Calculated properties

Formula & Space group & System & Method & Remark & Result \\
\hline
MgNiP & #129 & - & DFT (PBEsol) & without LO-TO splitting & highest-frequency Γ mode without LO–TO splitting 352 1/cm \\
Ga₄Al₃P₇ & #160 & - & DFT (PBEsol) & - & electron effective mass 0.37 mₑ \\
BiInS₃ & #11 & -0.8% biaxial strain in the (010) plane & r2SCAN meta-GGA & doubtful: two programs disagree under PBEsol & lattice parameter c 9.953 Å \\
BaHfSe3 & P-1 & - & DFT (PBEsol) & - & Hill shear modulus 13.38 GPa; Hill Young's modulus E_H 35.67 GPa; Poisson's ratio from the Hill-averaged bulk and shear moduli 0.333; longitudinal wave velocity of the polycrystalline aggregate 2.825 km s⁻¹; transverse sound velocity v_t of the polycrystalline aggregate 1.413 km s⁻¹; elastic Debye temperature θ_D 156.6 K \\